Calculated properties

Q: What does r2SCAN meta-GGA give for the (100) facet of Ta2Ga5Al in P21?
A: The adsorption energy of whole CH4 in r2SCAN is -0.12 eV.

Q: What does r2SCAN meta-GGA give for the (102) surface of ZrCuSiAs-type LaZnAsO in P4/nmm?
A: The adsorption energy of whole CH4 in r2SCAN is -0.16 eV.

Task: estimate the r2SCAN meta-GGA result for the (110) facet of Sr3SbO in Pm-3m.
Answer: adsorption energy of whole CH4 in r2SCAN -0.15 eV

Q: What does r2SCAN meta-GGA give for the (131) surface of Co2NiPt3 in Cmmm?
A: The adsorption energy of whole CH4 in r2SCAN is -0.08 eV.

Q: What does r2SCAN meta-GGA give for the (10-11) facet of Mg2IrCu3 in R-3m?
A: The adsorption energy of whole CH4 in r2SCAN is -0.12 eV.

Task: estimate the r2SCAN meta-GGA result for the (001) facet of aluminium tantalate in P-421m.
Answer: adsorption energy of whole CH4 in r2SCAN -0.10 eV

Q: What does r2SCAN meta-GGA give for the (0001) facet of Pd5Te in P-62m?
A: The adsorption energy of whole CH4 in r2SCAN is -0.13 eV.

Q: What does r2SCAN meta-GGA give for the (101) facet of TbPtGe in Pnma?
A: The adsorption energy of whole CH4 in r2SCAN is -0.28 eV.

Task: estimate the r2SCAN meta-GGA result for the (10-10) facet of Y3Zr2Sn3 in P63/mcm.
Answer: adsorption energy of whole CH4 in r2SCAN -0.23 eV

Task: estimate the r2SCAN meta-GGA result for the (001) facet of BaHfN2 in P4/nmm.
Answer: adsorption energy of whole CH4 in r2SCAN -0.13 eV

Q: What does r2SCAN meta-GGA give for the (001) surface of SnIr2Te2Se in P21?
A: The adsorption energy of whole CH4 in r2SCAN is -0.09 eV.

Task: estimate the r2SCAN meta-GGA result for the (010) facet of TiSi39C40 in Pm.
Answer: adsorption energy of whole CH4 in r2SCAN -0.10 eV

Task: estimate the r2SCAN meta-GGA result for the (101) surface of ZnThN2 in Pnma.
Answer: adsorption energy of whole CH4 in r2SCAN -0.16 eV

Task: estimate the r2SCAN meta-GGA result for the (131) facet of LaNiSi2 in Cmcm.
Answer: adsorption energy of whole CH4 in r2SCAN -0.22 eV

Q: What does r2SCAN meta-GGA give for the (101) facet of MgAl2SiN4 in P21?
A: The adsorption energy of whole CH4 in r2SCAN is -0.27 eV.

Q: What does r2SCAN meta-GGA give for the (111) facet of Y2NiIr in Fm-3m?
A: The adsorption energy of whole CH4 in r2SCAN is -0.21 eV.

Task: estimate the r2SCAN meta-GGA result for the (021) facet of CeNiIn2 in Cmcm.
Answer: adsorption energy of whole CH4 in r2SCAN -0.23 eV

Task: estimate the r2SCAN meta-GGA result for the (110) facet of Zr3Ni3Sb4 in I-43d.
Answer: adsorption energy of whole CH4 in r2SCAN -0.29 eV

Task: estimate the r2SCAN meta-GGA result for the (102) surface of Pd4Te in P-421c.
Answer: adsorption energy of whole CH4 in r2SCAN -0.23 eV

Q: What does r2SCAN meta-GGA give for the (11-21) facet of TaWGe in P-62m?
A: The adsorption energy of whole CH4 in r2SCAN is -0.35 eV.

Q: What does r2SCAN meta-GGA give for the (001) surface of LaRuGe in P4/nmm?
A: The adsorption energy of whole CH4 in r2SCAN is -0.11 eV.

Q: What does r2SCAN meta-GGA give for the (112) facet of SrCa2SiO5 in P-4c2?
A: The adsorption energy of whole CH4 in r2SCAN is -0.17 eV.

Task: estimate the r2SCAN meta-GGA result for the (112) facet of Ti2Ir2SnTe in P-4m2.
Answer: adsorption energy of whole CH4 in r2SCAN -0.30 eV

Q: What does r2SCAN meta-GGA give for the (110) facet of AcCoSi in P213?
A: The adsorption energy of whole CH4 in r2SCAN is -0.15 eV.